Calculated properties

Calculations on a surface W atom (bonded to 10 W, and to Mo of the adsorbate; level with the adsorbate-free surface's top heavy atom; one of 2 alike) beside reacted MoCl5 (split into Cl2Mo (on W) and 3 × Cl (on W)) on clean W(110) (coverage 0.88 per nm²) with r2SCAN ΔSCF on r2SCAN+rVV10 geometries (remark: its lab check passed, but had no case like this; other products may be lower) yield a W 4f7/2 BE (vs. E_F, one-point calibration to experiment) of 31.05 eV, a tungsten 4f7/2 core-electron binding energy shift (ΔCEBE) from the same level in the substrate of -0.34 eV, an initial-state contribution to the W 4f7/2 core-level shift relative to the substrate peak of -0.31 eV and a W 4f7/2 XPS shift due to final-state effects, measured from the substrate's own peak of -0.03 eV.